1. CaTiO3 in the perovskite structure with 3 Nd and 3 Al substituting for Ca and Ti, respectively, per 8 f.u., one quasirandom arrangement, vanishing stress tensor, sp. gr. P1, pseudocubic directions labeled so that a ≤ b ≤ c: DFT (LDA) (remark: not checked against measurements; the perovskite cell's tilts and polarity may come from its cation order) average M–X–M angle between connected octahedra 157.0 deg, maximum lattice angle deviation from 90° 0.4 deg
2. Ca-site co-substituted CaTiO3 perovskite (1 La + 1 Na, 8-f.u. cell), lowest in energy of the configurations tested, no applied stress, space group Pm, referred to pseudocubic axes a ≤ b ≤ c: DFT-PBEsol (remark: not checked against measurements; the perovskite cell's tilts and polarity may come from its cation order) average M–X–M angle between connected octahedra 155.2 deg, maximum lattice angle deviation from 90° 0.7 deg
3. perovskite CaTiO3 with 1 La for Ca and 1 N for O in 8 formula units, lowest arrangement found, stress-free, space group P1, pseudocubic axes a ≤ b ≤ c: DFT-PBEsol (remark: not checked against measurements; the perovskite cell's tilts and polarity may come from its cation order) average M–X–M angle between connected octahedra 154.6 deg, maximum lattice angle deviation from 90° 0.8 deg